With Boltzmann equation in PET-MAD, on a structure that the potential relaxed and DFT didn't, we obtain for orthorhombic BeCa2As2 (Ibam, #72) (temperature: 300) a Tr(κL)/3 at 300 K (BTE, ML interatomic potential) of 4.02 W/m·K, a lattice thermal conductivity along the most conductive direction at 300 K from the Boltzmann transport equation with a machine-learned potential of 4.33 W/m·K, a phonon thermal conductivity κph in the direction where it is lowest, from the Boltzmann equation with an ML potential at 300 K of 3.40 W/m·K, a lattice thermal conductivity anisotropy ratio κ_max/κ_min at 300 K (BTE, machine-learned potential) of 1.27, an average isotopically pure lattice thermal conductivity at 300 K (BTE, machine-learning potential) of 4.07 W/m·K and an average phonon linewidth-to-frequency ratio at 300 K from the Boltzmann transport equation with a machine-learned interatomic potential of 1.1 %.
Calculations on tetragonal OsBa3ON4 (I4cm, #108) (temperature: 300) with Boltzmann equation in PET-MAD, on a structure that the potential relaxed and DFT didn't yield a Tr(κL)/3 at 300 K (BTE, ML interatomic potential) of 1.52 W/m·K, a lattice thermal conductivity along the most conductive direction at 300 K from the Boltzmann transport equation with a machine-learned potential of 1.57 W/m·K, a phonon thermal conductivity κph in the direction where it is lowest, from the Boltzmann equation with an ML potential at 300 K of 1.43 W/m·K, a lattice thermal conductivity anisotropy ratio κ_max/κ_min at 300 K (BTE, machine-learned potential) of 1.10, an average isotopically pure lattice thermal conductivity at 300 K (BTE, machine-learning potential) of 1.53 W/m·K and an average phonon linewidth-to-frequency ratio at 300 K from the Boltzmann transport equation with a machine-learned interatomic potential of 5.8 %.
Calculations on tetragonal Hg2Ag2BaO4 (P4/nbm, #125) (temperature: 300) with Boltzmann equation in PET-MAD, on a structure that the potential relaxed and DFT didn't yield a Tr(κL)/3 at 300 K (BTE, ML interatomic potential) of 1.37 W/m·K, a lattice thermal conductivity along the most conductive direction at 300 K from the Boltzmann transport equation with a machine-learned potential of 1.54 W/m·K, a phonon thermal conductivity κph in the direction where it is lowest, from the Boltzmann equation with an ML potential at 300 K of 1.28 W/m·K, a lattice thermal conductivity anisotropy ratio κ_max/κ_min at 300 K (BTE, machine-learned potential) of 1.20, an average isotopically pure lattice thermal conductivity at 300 K (BTE, machine-learning potential) of 1.37 W/m·K and an average phonon linewidth-to-frequency ratio at 300 K from the Boltzmann transport equation with a machine-learned interatomic potential of 4.3 %.
Calculations on rhombohedral bismuth telluride (R-3m, #166) (temperature: 300) with Boltzmann equation in PET-MAD (on a structure that the potential relaxed and DFT didn't) yield a Tr(κL)/3 at 300 K (BTE, ML interatomic potential) of 1.50 W/m·K, a lattice thermal conductivity along the most conductive direction at 300 K from the Boltzmann transport equation with a machine-learned potential of 2.00 W/m·K, a phonon thermal conductivity κph in the direction where it is lowest, from the Boltzmann equation with an ML potential at 300 K of 0.40 W/m·K, a lattice thermal conductivity anisotropy ratio κ_max/κ_min at 300 K (BTE, machine-learned potential) of 4.58, an average isotopically pure lattice thermal conductivity at 300 K (BTE, machine-learning potential) of 1.50 W/m·K and an average phonon linewidth-to-frequency ratio at 300 K from the Boltzmann transport equation with a machine-learned interatomic potential of 2.6 %. In experiments on it, the thermal conductivity is 3 W/(m K).
Calculations on Na3Bi5In4O18 (P3) (temperature: 300) with Boltzmann equation in PET-MAD, on a structure that the potential relaxed and DFT didn't yield a Tr(κL)/3 at 300 K (BTE, ML interatomic potential) of 3.03 W/m·K, an average isotopically pure lattice thermal conductivity at 300 K (BTE, machine-learning potential) of 3.03 W/m·K, an average phonon linewidth-to-frequency ratio at 300 K from the Boltzmann transport equation with a machine-learned interatomic potential of 2.9 %, a 4ph share of the total scattering rate of heat-carrying phonons at 300 K (phonon BTE with an ML potential) of 5 % and a MLIP-BTE mean free path Λ50 at 50% thermal conductivity accumulation at 300 K of 47.2 nm.
With Boltzmann equation in PET-MAD (on a structure that the potential relaxed and DFT didn't), we obtain for orthorhombic TiGeO4 (Pmn2_1, #31) (temperature: 300) a Tr(κL)/3 at 300 K (BTE, ML interatomic potential) of 8.60 W/m·K, a lattice thermal conductivity along the most conductive direction at 300 K from the Boltzmann transport equation with a machine-learned potential of 12.60 W/m·K, a phonon thermal conductivity κph in the direction where it is lowest, from the Boltzmann equation with an ML potential at 300 K of 5.90 W/m·K, a lattice thermal conductivity anisotropy ratio κ_max/κ_min at 300 K (BTE, machine-learned potential) of 2.15, an average isotopically pure lattice thermal conductivity at 300 K (BTE, machine-learning potential) of 8.70 W/m·K and an average phonon linewidth-to-frequency ratio at 300 K from the Boltzmann transport equation with a machine-learned interatomic potential of 3.2 %.
Calculations on LiCu2VS4 (P-42m) (temperature: 300) with Boltzmann equation in PET-MAD, on a structure that the potential relaxed and DFT didn't yield a Tr(κL)/3 at 300 K (BTE, ML interatomic potential) of 8.14 W/m·K, a lattice thermal conductivity along the most conductive direction at 300 K from the Boltzmann transport equation with a machine-learned potential of 10.27 W/m·K, a phonon thermal conductivity κph in the direction where it is lowest, from the Boltzmann equation with an ML potential at 300 K of 3.89 W/m·K, a lattice thermal conductivity anisotropy ratio κ_max/κ_min at 300 K (BTE, machine-learned potential) of 2.64, an average isotopically pure lattice thermal conductivity at 300 K (BTE, machine-learning potential) of 8.21 W/m·K and an average phonon linewidth-to-frequency ratio at 300 K from the Boltzmann transport equation with a machine-learned interatomic potential of 2.0 %.
With Boltzmann equation in PET-MAD, on a structure that the potential relaxed and DFT didn't, we obtain for monoclinic BaGeS3 (P2_1/c, #14) (temperature: 300) a Tr(κL)/3 at 300 K (BTE, ML interatomic potential) of 0.74 W/m·K, a lattice thermal conductivity along the most conductive direction at 300 K from the Boltzmann transport equation with a machine-learned potential of 1.16 W/m·K, a phonon thermal conductivity κph in the direction where it is lowest, from the Boltzmann equation with an ML potential at 300 K of 0.49 W/m·K, a lattice thermal conductivity anisotropy ratio κ_max/κ_min at 300 K (BTE, machine-learned potential) of 2.37, an average isotopically pure lattice thermal conductivity at 300 K (BTE, machine-learning potential) of 0.75 W/m·K and an average phonon linewidth-to-frequency ratio at 300 K from the Boltzmann transport equation with a machine-learned interatomic potential of 4.6 %.
With Boltzmann equation in PET-MAD, on a structure that the potential relaxed and DFT didn't, we obtain for tetragonal SnCs2Te5 (I4/mcm, #140) (temperature: 300) a Tr(κL)/3 at 300 K (BTE, ML interatomic potential) of 0.44 W/m·K, a lattice thermal conductivity along the most conductive direction at 300 K from the Boltzmann transport equation with a machine-learned potential of 0.65 W/m·K, a phonon thermal conductivity κph in the direction where it is lowest, from the Boltzmann equation with an ML potential at 300 K of 0.33 W/m·K, a lattice thermal conductivity anisotropy ratio κ_max/κ_min at 300 K (BTE, machine-learned potential) of 1.94, an average isotopically pure lattice thermal conductivity at 300 K (BTE, machine-learning potential) of 0.44 W/m·K and an average phonon linewidth-to-frequency ratio at 300 K from the Boltzmann transport equation with a machine-learned interatomic potential of 4.0 %.
With Boltzmann equation in PET-MAD, on a structure that the potential relaxed and DFT didn't, we obtain for orthorhombic AgNa2RbO2 (Pnnm, #58) (temperature: 300) a Tr(κL)/3 at 300 K (BTE, ML interatomic potential) of 1.82 W/m·K, a lattice thermal conductivity along the most conductive direction at 300 K from the Boltzmann transport equation with a machine-learned potential of 2.00 W/m·K, a phonon thermal conductivity κph in the direction where it is lowest, from the Boltzmann equation with an ML potential at 300 K of 1.49 W/m·K, a lattice thermal conductivity anisotropy ratio κ_max/κ_min at 300 K (BTE, machine-learned potential) of 1.34, an average isotopically pure lattice thermal conductivity at 300 K (BTE, machine-learning potential) of 1.82 W/m·K and an average phonon linewidth-to-frequency ratio at 300 K from the Boltzmann transport equation with a machine-learned interatomic potential of 4.6 %.
With Boltzmann equation in PET-MAD, on a structure that the potential relaxed and DFT didn't, we obtain for hexagonal NbTaNa2S4 (P-6m2, #187) (temperature: 300) a Tr(κL)/3 at 300 K (BTE, ML interatomic potential) of 10.88 W/m·K, a lattice thermal conductivity along the most conductive direction at 300 K from the Boltzmann transport equation with a machine-learned potential of 15.12 W/m·K, a phonon thermal conductivity κph in the direction where it is lowest, from the Boltzmann equation with an ML potential at 300 K of 2.39 W/m·K, a lattice thermal conductivity anisotropy ratio κ_max/κ_min at 300 K (BTE, machine-learned potential) of 6.33, an average isotopically pure lattice thermal conductivity at 300 K (BTE, machine-learning potential) of 10.92 W/m·K and an average phonon linewidth-to-frequency ratio at 300 K from the Boltzmann transport equation with a machine-learned interatomic potential of 1.1 %.
Calculations on hexagonal Ga3In2ScO9 (P6_3cm, #185) (temperature: 300) with Boltzmann equation in PET-MAD, on a structure that the potential relaxed and DFT didn't yield a Tr(κL)/3 at 300 K (BTE, ML interatomic potential) of 11.60 W/m·K, a lattice thermal conductivity along the most conductive direction at 300 K from the Boltzmann transport equation with a machine-learned potential of 13.91 W/m·K, a phonon thermal conductivity κph in the direction where it is lowest, from the Boltzmann equation with an ML potential at 300 K of 10.45 W/m·K, a lattice thermal conductivity anisotropy ratio κ_max/κ_min at 300 K (BTE, machine-learned potential) of 1.33, an average isotopically pure lattice thermal conductivity at 300 K (BTE, machine-learning potential) of 11.85 W/m·K and an average phonon linewidth-to-frequency ratio at 300 K from the Boltzmann transport equation with a machine-learned interatomic potential of 1.6 %.
With Boltzmann equation in PET-OMat, on a structure that the potential relaxed and DFT didn't, we obtain for tetragonal lithium chromate (Li2CrO4) (I-42d, #122) (temperature: 300) a Tr(κL)/3 at 300 K (BTE, ML interatomic potential) of 4.87 W/m·K, a lattice thermal conductivity along the most conductive direction at 300 K from the Boltzmann transport equation with a machine-learned potential of 4.91 W/m·K, a phonon thermal conductivity κph in the direction where it is lowest, from the Boltzmann equation with an ML potential at 300 K of 4.79 W/m·K, a lattice thermal conductivity anisotropy ratio κ_max/κ_min at 300 K (BTE, machine-learned potential) of 1.03, an average isotopically pure lattice thermal conductivity at 300 K (BTE, machine-learning potential) of 4.91 W/m·K and an average phonon linewidth-to-frequency ratio at 300 K from the Boltzmann transport equation with a machine-learned interatomic potential of 2.2 %.
With Boltzmann equation in PET-MAD (on a structure that the potential relaxed and DFT didn't), we obtain for tetragonal TiPtO4 (I4_1md, #109) (temperature: 300, grain: 20) a Tr(κL)/3 at 300 K (BTE, ML interatomic potential) of 13.80 W/m·K, a lattice thermal conductivity along the most conductive direction at 300 K from the Boltzmann transport equation with a machine-learned potential of 17.40 W/m·K, a phonon thermal conductivity κph in the direction where it is lowest, from the Boltzmann equation with an ML potential at 300 K of 12 W/m·K, a lattice thermal conductivity anisotropy ratio κ_max/κ_min at 300 K (BTE, machine-learned potential) of 1.44, an average isotopically pure lattice thermal conductivity at 300 K (BTE, machine-learning potential) of 13.90 W/m·K and an average phonon linewidth-to-frequency ratio at 300 K from the Boltzmann transport equation with a machine-learned interatomic potential of 1.6 %.
With Boltzmann equation in PET-OMat, on a structure that the potential relaxed and DFT didn't, we obtain for Tm2PS2F (P21/m) (temperature: 300) a Tr(κL)/3 at 300 K (BTE, ML interatomic potential) of 3.71 W/m·K, a lattice thermal conductivity along the most conductive direction at 300 K from the Boltzmann transport equation with a machine-learned potential of 4.42 W/m·K, a phonon thermal conductivity κph in the direction where it is lowest, from the Boltzmann equation with an ML potential at 300 K of 2.45 W/m·K, a lattice thermal conductivity anisotropy ratio κ_max/κ_min at 300 K (BTE, machine-learned potential) of 1.80, an average isotopically pure lattice thermal conductivity at 300 K (BTE, machine-learning potential) of 3.72 W/m·K and an average phonon linewidth-to-frequency ratio at 300 K from the Boltzmann transport equation with a machine-learned interatomic potential of 2.3 %.
Calculations on RbNaAgP (P21/m) (temperature: 300) with Boltzmann equation in PET-MAD (on a structure that the potential relaxed and DFT didn't) yield a Tr(κL)/3 at 300 K (BTE, ML interatomic potential) of 1.00 W/m·K, a lattice thermal conductivity along the most conductive direction at 300 K from the Boltzmann transport equation with a machine-learned potential of 1.40 W/m·K, a phonon thermal conductivity κph in the direction where it is lowest, from the Boltzmann equation with an ML potential at 300 K of 0.70 W/m·K, a lattice thermal conductivity anisotropy ratio κ_max/κ_min at 300 K (BTE, machine-learned potential) of 2.04, an average isotopically pure lattice thermal conductivity at 300 K (BTE, machine-learning potential) of 1.00 W/m·K and an average phonon linewidth-to-frequency ratio at 300 K from the Boltzmann transport equation with a machine-learned interatomic potential of 4.9 %.
Calculations on orthorhombic WLi3O3N (Pmn2_1, #31) (temperature: 300) with Boltzmann equation in PET-MAD, on a structure that the potential relaxed and DFT didn't yield a Tr(κL)/3 at 300 K (BTE, ML interatomic potential) of 11.61 W/m·K, a lattice thermal conductivity along the most conductive direction at 300 K from the Boltzmann transport equation with a machine-learned potential of 14.80 W/m·K, a phonon thermal conductivity κph in the direction where it is lowest, from the Boltzmann equation with an ML potential at 300 K of 9.43 W/m·K, a lattice thermal conductivity anisotropy ratio κ_max/κ_min at 300 K (BTE, machine-learned potential) of 1.57, an average isotopically pure lattice thermal conductivity at 300 K (BTE, machine-learning potential) of 11.76 W/m·K and an average phonon linewidth-to-frequency ratio at 300 K from the Boltzmann transport equation with a machine-learned interatomic potential of 1.5 %.
With Boltzmann equation in PET-MAD (on a structure that the potential relaxed and DFT didn't), we obtain for orthorhombic Zn2KF5 (Cmmm, #65) (temperature: 300) a Tr(κL)/3 at 300 K (BTE, ML interatomic potential) of 3.30 W/m·K, a lattice thermal conductivity along the most conductive direction at 300 K from the Boltzmann transport equation with a machine-learned potential of 5.10 W/m·K, a phonon thermal conductivity κph in the direction where it is lowest, from the Boltzmann equation with an ML potential at 300 K of 2.00 W/m·K, a lattice thermal conductivity anisotropy ratio κ_max/κ_min at 300 K (BTE, machine-learned potential) of 2.52, an average isotopically pure lattice thermal conductivity at 300 K (BTE, machine-learning potential) of 3.30 W/m·K and an average phonon linewidth-to-frequency ratio at 300 K from the Boltzmann transport equation with a machine-learned interatomic potential of 5.3 %.
With Boltzmann equation in PET-MAD, on a structure that the potential relaxed and DFT didn't, we obtain for monoclinic Mg2Li3SbO6 (C2/m, #12) (temperature: 300) a Tr(κL)/3 at 300 K (BTE, ML interatomic potential) of 4.69 W/m·K, a lattice thermal conductivity along the most conductive direction at 300 K from the Boltzmann transport equation with a machine-learned potential of 5.96 W/m·K, a phonon thermal conductivity κph in the direction where it is lowest, from the Boltzmann equation with an ML potential at 300 K of 3.00 W/m·K, a lattice thermal conductivity anisotropy ratio κ_max/κ_min at 300 K (BTE, machine-learned potential) of 1.99, an average isotopically pure lattice thermal conductivity at 300 K (BTE, machine-learning potential) of 4.72 W/m·K and an average phonon linewidth-to-frequency ratio at 300 K from the Boltzmann transport equation with a machine-learned interatomic potential of 4.2 %.
Calculations on orthorhombic osmium disulfide (OsS2) (Pnnm, #58) (temperature: 300, grain: 50) with Boltzmann equation in PET-MAD, on a structure that the potential relaxed and DFT didn't yield a Tr(κL)/3 at 300 K (BTE, ML interatomic potential) of 31.10 W/m·K, a lattice thermal conductivity along the most conductive direction at 300 K from the Boltzmann transport equation with a machine-learned potential of 39.00 W/m·K, a phonon thermal conductivity κph in the direction where it is lowest, from the Boltzmann equation with an ML potential at 300 K of 24.14 W/m·K, a lattice thermal conductivity anisotropy ratio κ_max/κ_min at 300 K (BTE, machine-learned potential) of 1.62, an average isotopically pure lattice thermal conductivity at 300 K (BTE, machine-learning potential) of 31.89 W/m·K and an average phonon linewidth-to-frequency ratio at 300 K from the Boltzmann transport equation with a machine-learned interatomic potential of 0.5 %.
With Boltzmann equation in PET-MAD, on a structure that the potential relaxed and DFT didn't, we obtain for CaCl2-type platinum dioxide (temperature: 300) a Tr(κL)/3 at 300 K (BTE, ML interatomic potential) of 54.10 W/m·K, a lattice thermal conductivity along the most conductive direction at 300 K from the Boltzmann transport equation with a machine-learned potential of 76.73 W/m·K, a phonon thermal conductivity κph in the direction where it is lowest, from the Boltzmann equation with an ML potential at 300 K of 42.48 W/m·K, a lattice thermal conductivity anisotropy ratio κ_max/κ_min at 300 K (BTE, machine-learned potential) of 1.81, an average isotopically pure lattice thermal conductivity at 300 K (BTE, machine-learning potential) of 54.94 W/m·K and an average phonon linewidth-to-frequency ratio at 300 K from the Boltzmann transport equation with a machine-learned interatomic potential of 0.5 %.
Calculations on tetragonal TiZnLi2O4 (I-4, #82) (temperature: 300) with Boltzmann equation in PET-MAD, on a structure that the potential relaxed and DFT didn't yield a Tr(κL)/3 at 300 K (BTE, ML interatomic potential) of 11.85 W/m·K, a lattice thermal conductivity along the most conductive direction at 300 K from the Boltzmann transport equation with a machine-learned potential of 12.91 W/m·K, a phonon thermal conductivity κph in the direction where it is lowest, from the Boltzmann equation with an ML potential at 300 K of 11.33 W/m·K, a lattice thermal conductivity anisotropy ratio κ_max/κ_min at 300 K (BTE, machine-learned potential) of 1.14, an average isotopically pure lattice thermal conductivity at 300 K (BTE, machine-learning potential) of 12.34 W/m·K and an average phonon linewidth-to-frequency ratio at 300 K from the Boltzmann transport equation with a machine-learned interatomic potential of 1.2 %.
With Boltzmann equation in PET-MAD, on a structure that the potential relaxed and DFT didn't, we obtain for tetragonal lead fluoroberyllate (PbBeF4) (I4_1/a, #88) (temperature: 300) a Tr(κL)/3 at 300 K (BTE, ML interatomic potential) of 1.25 W/m·K, a lattice thermal conductivity along the most conductive direction at 300 K from the Boltzmann transport equation with a machine-learned potential of 1.41 W/m·K, a phonon thermal conductivity κph in the direction where it is lowest, from the Boltzmann equation with an ML potential at 300 K of 0.94 W/m·K, a lattice thermal conductivity anisotropy ratio κ_max/κ_min at 300 K (BTE, machine-learned potential) of 1.51, an average isotopically pure lattice thermal conductivity at 300 K (BTE, machine-learning potential) of 1.25 W/m·K and an average phonon linewidth-to-frequency ratio at 300 K from the Boltzmann transport equation with a machine-learned interatomic potential of 7.8 %.
With Boltzmann equation in PET-MAD, on a structure that the potential relaxed and DFT didn't, we obtain for tetragonal CaB2S4 (I422, #97) (temperature: 300) a Tr(κL)/3 at 300 K (BTE, ML interatomic potential) of 8.56 W/m·K, a lattice thermal conductivity along the most conductive direction at 300 K from the Boltzmann transport equation with a machine-learned potential of 19.17 W/m·K, a phonon thermal conductivity κph in the direction where it is lowest, from the Boltzmann equation with an ML potential at 300 K of 3.26 W/m·K, a lattice thermal conductivity anisotropy ratio κ_max/κ_min at 300 K (BTE, machine-learned potential) of 5.88, an average isotopically pure lattice thermal conductivity at 300 K (BTE, machine-learning potential) of 9.00 W/m·K and an average phonon linewidth-to-frequency ratio at 300 K from the Boltzmann transport equation with a machine-learned interatomic potential of 1.3 %.